Computed values

crystal & case & theory & remark & result \\
\hline
interstitial O near the a-HfO$_{2}$/a-In$_{2}$O$_{3}$ interface & 5.0 Å into the amorphous In2O3 from interface 2, bonded to 2 In + 1 O at charge +2, bonded to 3 In at charge -2, Fermi level at the VBM of amorphous In2O3, against O2 molecules & HSE06 hybrid DFT & one site in one model; includes a wider rearrangement of the stack; the defect moves or rebonds away from this site; not converged with the cell's size; not checked against measurements & E$_{f}$ (q = 0) 0.47 eV \\
missing In atom near the HfO$_{2}$/InAs(001) interface, In-terminated on the InAs side & 3.5 Å into the InAs from interface 2, the lower cation-terminated (001) face of InAs against HfO2, at a site bonded to 4 As, Fermi level at the VBM of InAs, against tetragonal In & HISS & one site in one model; a hybrid's energy for a metal is a doubtful reference; not checked against measurements & E$_{f}$ (q = 0) 3.34 eV; E$_{f}$ (q = -2) 4.79 eV \\
CHC on N-precovered Rh(111) (6.0 N/nm²) & 1.01 nm² cell & rev-vdW-DF2 & this method missed its lab check on clean surfaces; the layer has a lower arrangement that the search missed & formation energy ΔE$_{f}$ with respect to gaseous CH$_{4}$ and H$_{2}$ 3.29 eV; E$_{ads}$ − E$_{ads}$(clean surface), positive if weaker 0.85 eV \\
interstitial H near the interface of SiO2 on Si0.75Ge0.25(110) strained to Si & 9.4 Å into the Si0.75Ge0.25 from interface 2, bonded to 1 Ge + 1 Si at charge +1, bonded to 1 Si at charge -1, Fermi level at the VBM of Si0.75Ge0.25, against H2 molecules & HSE06 hybrid DFT & one site in one model; includes a wider rearrangement of the stack; not checked against measurements & E$_{f}$ (q = +1) 1.11 eV; E$_{f}$ (q = 0) 1.82 eV \\